GeIr$_{2}$O$_{6}$ (space group P4$_{2}$/mnm, tetragonal) by r²SCAN => density 9.96 g/cm³, energy relative to competing phases 53 meV per atom, E$_{coh}$ 5.09 eV atom⁻¹
Li$_{2}$CdSiTe$_{3}$Se (space group Cm, monoclinic) by HSE06+D3 => ΔE$_{f}$ -0.67 eV atom⁻¹
CePt8 (space group I4/mmm), compare: mixture by BEEF-vdW against the same mixture relaxed again => formation energy from competing phases (BEEF-vdW) 47 meV per atom
Na2HfGeO5 (space group P4/nmm) by r2SCAN+rVV10 => mean atomic volume 13.1 Å^3/atom
Mg$_{17}$Si$_{12}$ (space group I$\bar{4}$3m, cubic) by r²SCAN => density 2.35 g/cm³, energy relative to competing phases 322 meV per atom, E$_{coh}$ 2.79 eV atom⁻¹, D(E$_{F}$) 0.38 per eV per atom
ScTe2 (space group P-3m1) by r2SCAN+rVV10 => mean atomic volume 30.2 Å^3/atom
MgScReN$_{4}$ (space group R3, rhombohedral) by r²SCAN => density 4.87 g/cm³, E$_{coh}$ 5.55 eV atom⁻¹
Y$_{9}$ON$_{6}$F$_{5}$ (space group Cm, monoclinic) by r²SCAN => ΔE$_{f}$ -2.83 eV atom⁻¹